Simulation summary

Compound & Symmetry & System & Method & Remark & Result \\
\hline
SrMnIrSi$_{2}$ & I-4m2 & - & r2SCAN meta-GGA & - & electric field gradient V$_{zz}$ at Ir 1.61 ×10²¹ V/m²; quadrupole asymmetry parameter for iridium 0.00; Ir NQCC (absolute value) 31.9 MHz; highest-frequency Ir NQR line 15.9 MHz \\
W$_{2}$MoTe$_{4}$Se$_{2}$ & P3m1 & - & r2SCAN with spin–orbit coupling & The undoped crystal's own electrons and holes change the coefficient by 10 μV/K or more up to 10¹⁸ per cm³ at 300 K, up to 10¹⁹ at 600 K and up to 10²⁰ at 900 K, and the second set's often at heavier doping and lower temperature too. Those values, of which some even have their sign reversed, hang on the gap, and on giving electrons and holes the same relaxation time. r2SCAN usually makes a gap too narrow. HSE06 gives these bands a gap of 0.38 eV & thermopower S (undoped, c direction, 300 K) 409 μV K⁻¹ \\
Sc3IrAl3Ge2 & P-62m & - & r2SCAN meta-GGA & - & electric field gradient V$_{zz}$ at Ir -1.50 ×10²¹ V/m²; quadrupole asymmetry parameter for iridium 0.00 \\
V$_{2}$Co$_{2}$Pt & P4/mbm & - & r2SCAN meta-GGA & - & speed of the fastest magnons 38 km/s \\
PuSnBr5 & P-1 & - & r2SCAN+rVV10 & - & per-atom electron population of the occupied Pu(6d) states 1.9; per-atom electron population of the occupied Pu(5f) states 5.3; Pu 5f-band center vs. VBM (occupied states) -0.62 eV; per-atom electron population of the occupied Sn(5s) states 1.9; Sn 5s-band center vs. VBM (occupied states) -4.97 eV; per-atom electron population of the occupied Sn(5p) states 1.5 \\
SrMnF$_{6}$ & P-31c & - & r2SCAN with spin–orbit coupling & - & orbital magnetic moment of manganese with spins along c -0.017 μ_B; orbital moment μ$_{L}$ of Mn with magnetisation parallel to [1 −1 0] -0.017 μ_B \\
La$_{2}$W$_{2}$O$_{9}$ & P-1 & W-on-La antisite ($\mathrm{W_{La}}$), site 2i at 0.12 0.41 0.27 & r2SCAN with HSE06 band edges & - & (3+/2+) charge transition level above the VBM 3.36 eV; (3+/2+) charge transition level below the CBM 1.13 eV; (1−/2−) charge transition level above the VBM 3.99 eV; (1−/2−) charge transition level below the CBM 0.50 eV \\
Cu$_{2}$SnO$_{3}$ & Imm2 & - & HSE06 with spin–orbit coupling & - & σ$_{c}$/τ (undoped, 300 K) 5.0 ×10¹⁸ per Ω m s; σ$_{c}$/τ (undoped, 600 K) 7.9 ×10¹⁸ per Ω m s; σ$_{c}$/τ (undoped, 900 K) 11 ×10¹⁸ per Ω m s \\
β-vanadia & P2$_{1}$/m & vanadium-site Mo ($\mathrm{Mo_{V}}$), site 2e at 0.74 0.25 0.22, in equilibrium with the phases into which the crystal would decompose & r2SCAN+rVV10 with HSE06 band edges & further charges may be stable & E$_{form}$ (E$_{F}$ at midgap) -0.84 eV \\
Pd6AuGe & P4/mmm & - & r2SCAN meta-GGA & - & electric field gradient V$_{zz}$ at Au 4.60 ×10²¹ V/m²; quadrupole asymmetry parameter for gold 0.00; Au NQCC (absolute value) 60.9 MHz; highest-frequency Au NQR line 30.4 MHz \\
KPuVBr6 & P-31c & - & r2SCAN+U+rVV10 shifted to the HSE06 gap & - & n$_{∞}$ 1.79; optical dielectric constant 3.19; RI at 589 nm 1.83; birefringence in the long-wavelength limit 0.056; optical birefringence at 589 nm 0.078; energy at which direct absorption first reaches 1 per micrometre 2.79 eV \\
Ra2EuBiO6 & C2/m & - & r2SCAN meta-GGA & - & average partial charge on radium by Bader partitioning 1.62 e; average partial charge on europium by Bader partitioning 2.06 e; average partial charge on bismuth by Bader partitioning 2.57 e; average partial charge on oxygen by Bader partitioning -1.31 e \\
SrCaMn2O6 & Cmmm & - & r2SCAN with spin–orbit coupling & - & magnetocrystalline anisotropy constant 0.0010 MJ/m³; magnetic anisotropy energy (MAE) 0.0003 meV per magnetic atom \\
Ag₃Br₆I₂Os & C2/m, monoclinic & - & r2SCAN+rVV10 & - & electric field gradient V$_{zz}$ at Os -11.4 ×10²¹ V/m²; quadrupole asymmetry parameter for osmium 0.08; Os NQCC (absolute value) 237 MHz; highest-frequency Os NQR line 118 MHz \\
Ba$_{3}$Ir$_{2}$Ga$_{3}$ & Cmcm & 193Ir Mössbauer spectroscopy & r2SCAN meta-GGA & - & electric quadrupole splitting at the iridium nucleus -1.88 mm/s; electric field gradient V$_{zz}$ at Ir -11.6 ×10²¹ V/m²; quadrupole asymmetry parameter for iridium 0.53 \\
PtAuSbO$_{6}$ & C2/c & - & r2SCAN shifted to the HSE06 gap & - & calculated E$_{onset}$ − E$_{g}$ 0.09 eV; energy at which direct absorption first reaches 10 per micrometre 2.08 eV; direct optical absorption coefficient α at λ = 589 nm 12 per μm; ideal solar conversion efficiency of a 0.5 micron thick PV cell without phonon-assisted absorption 30.2 % \\